Computed values

compound & system & functional & remark & result \\
\hline
low-density amorphous InGaZnO4 (4.75 g/cm³) & O atom (bonded to 1 In and 2 Ga; 2.64 Å from the defect) at an O vacancy holding two H (charge +2; as one H on metal and a hydroxyl; the missing O was bonded to 2 In, 1 Ga and 1 Zn; nearest metals Ga at 1.9 Å, In at 2.2 Å, In at 2.6 Å, Zn at 2.6 Å and Zn at 3.5 Å) & r2SCAN & such values missed their lab check; a learned potential made the glass & quadrupole coupling C_Q of ¹⁷O -4.71 MHz; field-gradient asymmetry η 0.65 \\
non-crystalline In-Ga oxide of metal composition In:Ga = 1:5 & O atom (bonded to 2 In and 1 Ga; 2.74 Å from the defect) at an O vacancy holding one H (charge +1; as H on metal; the missing O was bonded to 3 Ga; nearest metals Ga at 1.8 Å, Ga at 1.8 Å, Ga at 2.2 Å, Ga at 3.5 Å and Ga at 3.9 Å) & HSE06 on r2SCAN geometries & such values missed their lab check; a learned potential made the glass & quadrupole coupling C_Q of ¹⁷O 5.97 MHz \\
non-crystalline In-Ga oxide of metal composition In:Ga = 3:1 & O atom (bonded to 3 In and 1 Ga; 2.65 Å from the defect) at an O vacancy (charge 0; the missing O was bonded to 3 In and 1 Ga; nearest metals Ga at 1.6 Å, In at 1.9 Å, In at 2.4 Å, In at 2.5 Å and In at 3.7 Å) & LAK on r2SCAN geometries & such values missed their lab check; a learned potential made the glass; the sign means little, as η is near 1 & quadrupole coupling C_Q of ¹⁷O 1.71 MHz \\
amorphous oxide with a metal composition of In:Ga:Zn = 2:1:1 & O atom (neighbours Ga at 1.93 Å (which has 5 O), Zn at 1.98 Å (4 O), In at 2.25 Å (5 O), In at 2.37 Å (5 O); 2.55 Å from the defect) at an O vacancy (charge 0; the missing O was bonded to 1 In, 1 Ga and 1 Zn; nearest metals Ga at 1.4 Å, In at 1.8 Å, Zn at 2.0 Å, In at 3.6 Å and In at 3.8 Å) & r2SCAN & such values missed their lab check; a learned potential made the glass; the sign means little, as η is near 1 & quadrupole coupling C_Q of ¹⁷O -3.53 MHz; field-gradient asymmetry η 0.91 \\